First-principles data

crystal & case & functional & remark & minimum Sn–Sn distance within the cluster [Å] & d$_{min}$ to surface H [Å] & sum of the Bader charges of the cluster atoms [e] & total Hirshfeld spin moment of the cluster [μB] & cluster–support adhesion energy, E$_{adh}$ (gas-phase cluster fixed in the adsorbed geometry as reference, positive for binding) [eV] \\
\hline
Sn_2 cluster on Si(100)-(2×1) with H on both dimer atoms, one apiece & most favorable lying-down configuration & r²SCAN+rVV10 & the flat form isn't level & 2.74 & 1.92 & 0.40 & 0.0 & 1.29 \\
a 4-atom Sn cluster on θ-TaN(0001), with a full layer of NH in the places of the next N & lowest flat-lying form & DFT-PBEsol & a lower flat form between the capping groups may have been missed; an idealized termination & 2.83 & 2.80 & -0.08 & 0.0 & 0.64 \\
a 3-atom Sn cluster on 4H-SiC(0001), with one H on each top Si atom & lowest flat-lying form & r²SCAN+rVV10 & - & 2.83 & 3.37 & 0.06 & 2.0 & 0.32 \\